Simulation summary

When C$_{12}$H$_{16}$Cs$_{2}$N$_{12}$O$_{16}$Zn [C2/m, monoclinic] is calculated with r2SCAN+rVV10, the ⟨V$_{Bader}$⟩(Cs) is 35.9 Å³, the ⟨V$_{Bader}$⟩(Zn) is 9.1 Å³, the ⟨V$_{Bader}$⟩(C) is 4.0 Å³, the ⟨V$_{Bader}$⟩(O) is 17.5 Å³, the ⟨V$_{Bader}$⟩(N) is 13.4 Å³ and the ⟨V$_{Bader}$⟩(H) is 2.0 Å³.
When RbFe$_{2}$Cl$_{8}$ (rubidium iron chloride) [C2/m, monoclinic] is calculated with r2SCAN+U+rVV10, the ⟨V$_{Bader}$⟩(Rb) is 27.7 Å³, the ⟨V$_{Bader}$⟩(Fe) is 10.7 Å³ and the ⟨V$_{Bader}$⟩(Cl) is 32.3 Å³.
We ran r2SCAN on intermetallic ZrIr$_{2}$Zn [P4/mmm, tetragonal] and found that its ⟨V$_{Bader}$⟩(Zr) is 11.6 Å³, its ⟨V$_{Bader}$⟩(Ir) is 20.2 Å³ and its ⟨V$_{Bader}$⟩(Zn) is 10.8 Å³.
When NaLuZn$_{2}$F$_{8}$ (sodium lutetium zinc fluoride) [I422, tetragonal] is calculated with r2SCAN, the ⟨V$_{Bader}$⟩(Na) is 7.7 Å³, the ⟨V$_{Bader}$⟩(Lu) is 11.1 Å³, the ⟨V$_{Bader}$⟩(Zn) is 9.5 Å³ and the ⟨V$_{Bader}$⟩(F) is 13.3 Å³.
When CaPdZnGe$_{2}$ (calcium palladium zinc germanide) [I$\bar{4}$m2, tetragonal] is calculated with r2SCAN, the ⟨V$_{Bader}$⟩(Ca) is 13.9 Å³, the ⟨V$_{Bader}$⟩(Pd) is 21.1 Å³, the ⟨V$_{Bader}$⟩(Zn) is 14.9 Å³ and the ⟨V$_{Bader}$⟩(Ge) is 21.5 Å³.
We ran r2SCAN on intermetallic Sc$_{5}$In$_{2}$Ga$_{2}$ [Cmce, orthorhombic] and found that its ⟨V$_{Bader}$⟩(Sc) is 13.2 Å³, its ⟨V$_{Bader}$⟩(In) is 36.8 Å³ and its ⟨V$_{Bader}$⟩(Ga) is 29.6 Å³.
When intermetallic BaCa$_{2}$Au$_{3}$ [Cmmm, orthorhombic] is calculated with r2SCAN, the ⟨V$_{Bader}$⟩(Ba) is 25.3 Å³, the ⟨V$_{Bader}$⟩(Ca) is 14.4 Å³ and the ⟨V$_{Bader}$⟩(Au) is 34.2 Å³.
When BePH$_{3}$ [C2, monoclinic] is calculated with r2SCAN+rVV10, the ⟨V$_{Bader}$⟩(Be) is 2.3 Å³, the ⟨V$_{Bader}$⟩(P) is 25.6 Å³ and the ⟨V$_{Bader}$⟩(H) is 11.3 Å³.
We ran r2SCAN+rVV10 on In(TeO$_{3}$)Br [P2$_{1}$/c, monoclinic] and found that its ⟨V$_{Bader}$⟩(In) is 12.3 Å³, its ⟨V$_{Bader}$⟩(Te) is 17.5 Å³, its ⟨V$_{Bader}$⟩(Br) is 33.2 Å³ and its ⟨V$_{Bader}$⟩(O) is 13.5 Å³.
We ran r2SCAN on PuS$_{2}$ (plutonium disulfide) [P4/nmm, tetragonal] and found that its ⟨V$_{Bader}$⟩(Pu) is 18.6 Å³ and its ⟨V$_{Bader}$⟩(S) is 21.6 Å³.
We ran r2SCAN+rVV10 on MgZnSe2 [I-42d] and found that its ⟨V$_{Bader}$⟩(Mg) is 6.8 Å³, its ⟨V$_{Bader}$⟩(Zn) is 14.7 Å³ and its ⟨V$_{Bader}$⟩(Se) is 37.7 Å³.
When intermetallic La$_{8}$Co$_{3}$Pt [P1, triclinic] is calculated with r2SCAN, the ⟨V$_{Bader}$⟩(La) is 30.2 Å³, the ⟨V$_{Bader}$⟩(Co) is 23.1 Å³ and the ⟨V$_{Bader}$⟩(Pt) is 31.5 Å³.